Computed values

According to r2SCAN meta-GGA, the (10-1) surface plane of Mn2IrPtAlSi [P21/m, #11] has a work function of 4.41 eV.
According to r2SCAN meta-GGA, the (010) surface plane of Mn2RhPd2 [Cmmm, #65] has a work function of 4.81 eV.
According to r2SCAN+D4, the (010) surface of orthorhombic CoTe2 [Pnnm] has a work function of 4.64 eV.
At the r2SCAN meta-GGA level, the (11-20) surface plane of Fe5Co2 [R-3m, #166] shows a work function of 4.90 eV.
According to r2SCAN meta-GGA, the (211) surface plane of ScNi4Si2 [P42/mnm, #136] (no spin) has a work function of 4.53 eV.
According to r2SCAN meta-GGA, the (101) surface plane of MgTi4Fe2 [I4/mmm, #139] has a work function of 3.57 eV.
At the r2SCAN meta-GGA level, the (110) surface plane of Mn4CuGe [P4/mmm, #123] shows a work function of 4.56 eV.
At the r2SCAN meta-GGA level, the (111) surface of Ti3Sn [Pm-3n] shows a work function of 3.78 eV.
According to r2SCAN meta-GGA, the (10-1) surface plane of V3CoNi2Si3 [P21/c, #14] has a work function of 4.38 eV.
At the r2SCAN+rVV10 level, the (0001) surface plane of 1T-CrS2 shows a work function of 6.51 eV.
According to r2SCAN meta-GGA, the (11-24) surface plane of LaGaAl [P6/mmm, #191] has a work function of 3.55 eV.
At the r2SCAN meta-GGA level, the (11-20) surface of MnFe [R-3m] shows a work function of 3.84 eV.
At the r2SCAN meta-GGA level, the (100) surface plane of YFe5P3 [Pnma, #62] shows a work function of 3.00 eV.
At the r2SCAN meta-GGA level, the (20-21) surface plane of Cr2CN [P63/mmc, #194] shows a work function of 4.74 eV.
At the DFT (PBEsol) level, the (100) surface plane of LaScCo2C2 [P21, #4] (no spin) shows a work function of 2.21 eV.
At the r2SCAN meta-GGA level, the (103) surface plane of ThCr2Si2-type SrCo2Si2 [I4/mmm, #139] (no spin) shows a work function of 3.49 eV.
According to r2SCAN meta-GGA, the (010) surface plane of Ta3BC2 [Cmcm, #63] has a work function of 3.13 eV.
At the r2SCAN meta-GGA level, the (21-37) surface plane of MgTi4Mn2 [R-3m, #166] shows a work function of 3.41 eV.
At the r2SCAN meta-GGA level, the (010) surface of Pt2Cd2In3 [Cmc21] shows a work function of 4.15 eV.
According to r2SCAN meta-GGA, the (10-14) surface plane of W3B [R-3c, #167] has a work function of 4.33 eV.
According to r2SCAN meta-GGA, the (111) surface plane of MnAl12 [Im-3, #204] has a work function of 4.26 eV.
At the r2SCAN meta-GGA level, the (001) surface of Ti3BO [Pnma] shows a work function of 3.28 eV.
According to r2SCAN meta-GGA, the (11-21) surface plane of ZrMn2Be3 [P6/mmm, #191] has a work function of 4.39 eV.
According to r2SCAN meta-GGA, the (10-2) surface plane of monoclinic MoO2 [P21/c, #14] has a work function of 4.83 eV. When MoO2 (P21/c) is measured, the work function is 5.9 eV (photoemission spectroscopy).